First-principles data

When orthorhombic Ag3SF2 (Immm) is calculated with HSE06 hybrid DFT, the calculated E_g is 0.00 eV.